Cr2Mo2Si2N7 (P-3m1, #164); r2SCAN; max. atomic moment 2.46 μB; saturation magnetic polarisation J_s 0.00 T; magnitude of the spin polarisation of the Fermi-level density of states 0.0 %; energy of the lowest non-ferromagnetic order relative to the ferromagnetic state -151 meV per magnetic atom
GdPaIr4 (F-43m, #216); r2SCAN (remark: the magnetic order is undecided); max. atomic moment 7.09 μB; saturation magnetic polarisation J_s 0.80 T; magnitude of the spin polarisation of the Fermi-level density of states 9 %; energy of the lowest non-ferromagnetic order relative to the ferromagnetic state 2 meV per magnetic atom
TiMn2B4 (Immm, #71); r2SCAN; max. atomic moment 2.35 μB; saturation magnetic polarisation J_s 0.90 T; magnitude of the spin polarisation of the Fermi-level density of states 2 %; energy of the lowest non-ferromagnetic order relative to the ferromagnetic state 24 meV per magnetic atom
KRuO3 (R-3, #148); PBE; max. atomic moment 0.99 μB; saturation magnetic polarisation J_s 0.00 T; energy of the lowest non-ferromagnetic order relative to the ferromagnetic state -27 meV per magnetic atom
Ag2Ga3Cl13 (P1, #1); r²SCAN+rVV10; max. atomic moment 0.37 μB; saturation magnetic polarisation J_s 0.00 T; energy of the lowest non-ferromagnetic order relative to the ferromagnetic state -2 meV per magnetic atom
LiMn2AgAs2 (P4/nmm, #129); r2SCAN; max. atomic moment 3.90 μB; saturation magnetic polarisation J_s 0.00 T; energy of the lowest non-ferromagnetic order relative to the ferromagnetic state -422.9 meV per magnetic atom
TaMnCo4Al2 (R-3m, #166); r2SCAN; max. atomic moment 3.27 μB; saturation magnetic polarisation J_s 0.71 T; magnitude of the spin polarisation of the Fermi-level density of states 100 %; energy of the lowest non-ferromagnetic order relative to the ferromagnetic state 8.4 meV per magnetic atom
KMnFeSe2 (Pmn21, #31); r2SCAN (remark: the magnetic order is undecided); max. atomic moment 3.90 μB; saturation magnetic polarisation J_s 0.00 T
CsMo2F7 (P4/mmm, #123); r2SCAN; max. atomic moment 1.62 μB; saturation magnetic polarisation J_s 0.00 T; energy of the lowest non-ferromagnetic order relative to the ferromagnetic state -128 meV per magnetic atom
InVI3 (R3c, #161); r2SCAN; max. atomic moment 2.68 μB; saturation magnetic polarisation J_s 0.00 T; energy of the lowest non-ferromagnetic order relative to the ferromagnetic state -6 meV per magnetic atom
KSrCrF6 (P63, #173); r²SCAN+U (remark: the magnetic order is undecided); max. atomic moment 2.38 μB; saturation magnetic polarisation J_s 0.29 T; energy of the lowest non-ferromagnetic order relative to the ferromagnetic state 0.0 meV per magnetic atom
Eu3Y3O2N4 (P4/mmm); r2SCAN (remark: the magnetic order is undecided); max. atomic moment 6.47 μB; saturation magnetic polarisation J_s 0.00 T; magnitude of the spin polarisation of the Fermi-level density of states 0.0 %; energy of the lowest non-ferromagnetic order relative to the ferromagnetic state -2 meV per magnetic atom
FeAsSe (Pmn21); PBEsol; max. atomic moment 0.76 μB; saturation magnetic polarisation J_s 0.00 T; magnitude of the spin polarisation of the Fermi-level density of states 0.0 %; energy of the lowest non-ferromagnetic order relative to the ferromagnetic state -9 meV per magnetic atom
FeNiB (P4/mbm); r2SCAN; max. atomic moment 2.36 μB; saturation magnetic polarisation J_s 1.16 T; magnitude of the spin polarisation of the Fermi-level density of states 66 %; energy of the lowest non-ferromagnetic order relative to the ferromagnetic state 15 meV per magnetic atom
Cs2Fe2V2O9 (P-3m1, #164); r²SCAN+U; max. atomic moment 3.69 μB; saturation magnetic polarisation J_s 0.00 T; energy of the lowest non-ferromagnetic order relative to the ferromagnetic state -134 meV per magnetic atom
VMoO4F2 (P-1); r²SCAN+rVV10; max. atomic moment 0.55 μB; saturation magnetic polarisation J_s 0.00 T; energy of the lowest non-ferromagnetic order relative to the ferromagnetic state -32 meV per magnetic atom
U4Ru7Ge6 (Im-3m, #229); r2SCAN; max. atomic moment 1.87 μB; saturation magnetic polarisation J_s 0.27 T; magnitude of the spin polarisation of the Fermi-level density of states 60 %; energy of the lowest non-ferromagnetic order relative to the ferromagnetic state 25 meV per magnetic atom
Li3Y2MnAs4 (P-3m1, #164); PBE; max. atomic moment 3.57 μB; saturation magnetic polarisation J_s 0.00 T; magnitude of the spin polarisation of the Fermi-level density of states 0.0 %; energy of the lowest non-ferromagnetic order relative to the ferromagnetic state -6 meV per magnetic atom
KLaCrOsO6 (F-43m); r2SCAN; max. atomic moment 2.36 μB; saturation magnetic polarisation J_s 0.58 T
CsKCrI4 (P-4n2, #118); r2SCAN; max. atomic moment 3.69 μB; saturation magnetic polarisation J_s 0.00 T; energy of the lowest non-ferromagnetic order relative to the ferromagnetic state -1 meV per magnetic atom
Mn7S2Cl10 (P2/m, #10); r²SCAN+U+rVV10 (remark: the magnetic order is undecided); max. atomic moment 4.50 μB; saturation magnetic polarisation J_s 0.70 T; energy of the lowest non-ferromagnetic order relative to the ferromagnetic state -17 meV per magnetic atom
FeCo2Pt (P4/mmm, #123); r2SCAN; max. atomic moment 3.18 μB; saturation magnetic polarisation J_s 1.70 T; magnitude of the spin polarisation of the Fermi-level density of states 62 %; energy of the lowest non-ferromagnetic order relative to the ferromagnetic state 144 meV per magnetic atom
NaFe3O2N2 (P21, #4); r2SCAN; max. atomic moment 3.42 μB; saturation magnetic polarisation J_s 0.00 T; energy of the lowest non-ferromagnetic order relative to the ferromagnetic state -627 meV per magnetic atom
Ca2HfMoO6 (P21/c, #14); r²SCAN+U; max. atomic moment 1.05 μB; saturation magnetic polarisation J_s 0.00 T; energy of the lowest non-ferromagnetic order relative to the ferromagnetic state -37 meV per magnetic atom
ScTiBe4 (P-3m1, #164); r2SCAN; max. atomic moment 0.94 μB; saturation magnetic polarisation J_s 0.25 T; magnitude of the spin polarisation of the Fermi-level density of states 17 %; energy of the lowest non-ferromagnetic order relative to the ferromagnetic state 4 meV per magnetic atom
BaYFe2O5 (P4/mmm); PBE; max. atomic moment 3.21 μB; saturation magnetic polarisation J_s 0.00 T; magnitude of the spin polarisation of the Fermi-level density of states 0.0 %; energy of the lowest non-ferromagnetic order relative to the ferromagnetic state -95 meV per magnetic atom
Cs4CaNi3F12 (R-3m, #166); r2SCAN (remark: the magnetic order is undecided); max. atomic moment 1.71 μB; saturation magnetic polarisation J_s 0.21 T; energy of the lowest non-ferromagnetic order relative to the ferromagnetic state 0.0 meV per magnetic atom
Nb4Fe3 (P6/mmm); r2SCAN; max. atomic moment 2.35 μB; saturation magnetic polarisation J_s 0.59 T; magnitude of the spin polarisation of the Fermi-level density of states 5 %; energy of the lowest non-ferromagnetic order relative to the ferromagnetic state 6 meV per magnetic atom
BaCu2O3 (Cmmm, #65); r2SCAN; max. atomic moment 0.50 μB; saturation magnetic polarisation J_s 0.00 T; energy of the lowest non-ferromagnetic order relative to the ferromagnetic state -99 meV per magnetic atom
Ni2P2O7 (P-31m, #162); r²SCAN+rVV10; max. atomic moment 1.68 μB; saturation magnetic polarisation J_s 0.00 T; energy of the lowest non-ferromagnetic order relative to the ferromagnetic state -13 meV per magnetic atom
Cs2LiFeF6 (P4/mmm, #123); r²SCAN+U; max. atomic moment 4.05 μB; saturation magnetic polarisation J_s 0.00 T; energy of the lowest non-ferromagnetic order relative to the ferromagnetic state -47 meV per magnetic atom
NaLa2CoO6 (P21/c, #14); PBE; max. atomic moment 1.23 μB; saturation magnetic polarisation J_s 0.18 T; magnitude of the spin polarisation of the Fermi-level density of states 100 %; energy of the lowest non-ferromagnetic order relative to the ferromagnetic state 21.2 meV per magnetic atom